DFT results

crystal & system & functional & net magnetic moment [μB/atom] \\
\hline
infinite-layer LaNiO$_2$ & +2.4% uniaxial strain parallel to [001] & optPBE-vdW & 0.04 \\